Simulation summary

Crystal, Space group, System, Theory, Remark, Result
vanadium(III) oxychloride (VOCl), "Pmmn, No. 59", "selenium-for-chlorine substitution, 12.5% Se doping, +1.5% biaxial strain in the (001) plane", vdW-DF-C09, -, calculated E_gap (HOMO-LUMO) 0.000 eV
ordered In0.2Al0.8Sb, "Imm2, No. 44", "germanium-for-aluminum substitution (site 1 of 2), doped with 25% germanium", PBE, -, calculated E_gap (HOMO-LUMO) 0.000 eV
lanthanum oxide (La2O3), "P6/mmm, No. 191", "nitrogen-for-oxygen substitution, on 1 of 18 sublattice sites", r2SCAN, -, calculated E_gap (HOMO-LUMO) 1.122 eV
Bi3SbSTe5, P1, "neutral Bi vacancy (site 2 of 3), 30-atom cell", HSE06, "doubtful: the step to a band edge, which was taken from another method's bands, may not hold here", calculated E_gap (HOMO-LUMO) 0.000 eV
ordered W0.5Mo0.5SSe, "P-6m2, No. 187", "neutral vacancy on the molybdenum sublattice, simulation box of 24 atoms", LDA, "doubtful: the moment doesn't fit the electron count, so bands are partly filled on this k-mesh", calculated E_gap (HOMO-LUMO) 0.000 eV
ordered CdS0.875Se0.125, "Cmmm, No. 65", "phosphorus-for-sulfur substitution (site 2 of 3), doped with 14.3% phosphorus", AM05, -, calculated E_gap (HOMO-LUMO) 0.000 eV
ordered Ga0.875Al0.125P0.25As0.75, "R3, No. 146", -, PBE, -, calculated E_gap (HOMO-LUMO) 0.000 eV
ordered In0.8Al0.2P0.6Sb0.4, "Cm, No. 8", "neutral aluminum antisite on the indium site (site 2 of 4), simulation box of 30 atoms", HSE06, -, calculated E_gap (HOMO-LUMO) 0.076 eV
ordered W0.5Mo0.5O3, "P4mm, No. 99", -, PBE, -, calculated E_gap (HOMO-LUMO) 0.071 eV
Ge5Si7, "P1, No. 1", "neutral vacancy on the germanium sublattice (site 4 of 5), simulation box of 24 atoms", AM05, -, calculated E_gap (HOMO-LUMO) 0.000 eV
ordered W0.5Mo0.5SeTe, "P3m1, No. 156", "neutral vacancy on the tungsten sublattice, simulation box of 24 atoms", HSE06, -, calculated E_gap (HOMO-LUMO) 0.142 eV
ordered Cd0.5Hg0.5Se0.5Te0.5, "P3m1, No. 156", "neutral vacancy on the selenium sublattice, simulation box of 36 atoms", LDA, -, calculated E_gap (HOMO-LUMO) 0.192 eV
ordered WS0.5Se1.5, "P-6m2, No. 187", "iodine-for-selenium substitution (site 3 of 3), on 1 of 18 sublattice sites", LDA, -, calculated E_gap (HOMO-LUMO) 0.000 eV
AlSbSe3, "P3m1, No. 156", "titanium-for-antimony substitution, doped with 14.3% titanium", HSEsol, -, calculated E_gap (HOMO-LUMO) 1.377 eV
BaH2Se2Ti, "Pmm2, No. 25", "bismuth-for-selenium substitution (6-fold site), on 1 of 8 sublattice sites", HSE06, "doubtful: the moment doesn't fit the electron count, so bands are partly filled on this k-mesh", calculated E_gap (HOMO-LUMO) 0.000 eV; total spin moment ms of the cell 0.749 Bohr magnetons; maximum local spin moment 0.224 Bohr magnetons
KLaC4, C2, "neutral C vacancy (5-fold site), 24-atom cell", PBE, -, calculated E_gap (HOMO-LUMO) 0.450 eV
stannite-type Cu2HgSe4Sn, -, -, PBEsol, -, calculated E_gap (HOMO-LUMO) 0.000 eV
HfZrN2O, Cm, "neutral Hf vacancy (site 1 of 3), 30-atom cell", HSE06@PBE, -, calculated E_gap (HOMO-LUMO) 1.520 eV
CdNaSb, "Pnma, No. 62", -, vdW-DF-C09, -, calculated E_gap (HOMO-LUMO) 0.000 eV
Ga2N3Y, "P3m1, No. 156", "neutral vacancy on the gallium sublattice (site 1 of 2), simulation box of 24 atoms", HSE06, -, calculated E_gap (HOMO-LUMO) 1.259 eV; total spin moment ms of the cell 3 Bohr magnetons; maximum local spin moment 0.645 Bohr magnetons
RuNiGeSi, P21, "Au substituting for Ru, 12.5% Au", PBEsol, -, calculated E_gap (HOMO-LUMO) 0.000 eV
SnGeSi14, P-42m, "As substituting for Si (site 5 of 5), 1 in 28", GFN1-xTB (tight binding), -, calculated E_gap (HOMO-LUMO) 0.000 eV
WMoS4, -, "Ga substituting for W in a sheet, 16.7% Ga", HSE06, -, calculated E_gap (HOMO-LUMO) 0.854 eV; maximum local spin moment 0.509 Bohr magnetons
ordered W0.5Mo0.5S1.75Te0.25, "P3m1, No. 156", "antimony-for-tungsten substitution (next to 6 S), on 1 of 6 sublattice sites", PBE, -, calculated E_gap (HOMO-LUMO) 0.000 eV
ordered HgS0.25Te0.75, "I-42m, No. 121", "iodine-for-sulfur substitution, on 1 of 4 sublattice sites", LDA, -, calculated E_gap (HOMO-LUMO) 0.000 eV
InSb, I-4m2, under +1% of biaxial strain in the (001) plane, PBE, -, calculated E_gap (HOMO-LUMO) 0.000 eV
ordered Hf0.75Ti0.25Se2, "P2/m, No. 10", "arsenic-for-selenium substitution (site 3 of 4), on 1 of 16 sublattice sites", LDA, -, calculated E_gap (HOMO-LUMO) 0.000 eV
ordered InP0.5As0.5, "P-4m2, No. 115", -, PBE+D3, -, calculated E_gap (HOMO-LUMO) 0.144 eV
ordered CaInSb0.25As0.75, "R3m, No. 160", "neutral vacancy on the calcium sublattice (site 2 of 2), simulation box of 24 atoms", RPBE, -, calculated E_gap (HOMO-LUMO) 0.000 eV
SiGe, Pmma, "neutral Si vacancy, under +3% of biaxial strain in the (010) plane ({110} on the underlying cubic axes), 32-atom cell", LDA, -, calculated E_gap (HOMO-LUMO) 0.000 eV
ordered Mg2Si0.25Ge0.75, "Pm-3m, No. 221", -, PBE, -, calculated E_gap (HOMO-LUMO) 0.105 eV; calculated widest band gap in the vicinity of the Fermi level 0.318 eV
zinc-blende gallium antimonide, -, -, PBE+D3(BJ), -, calculated E_gap (HOMO-LUMO) 0.164 eV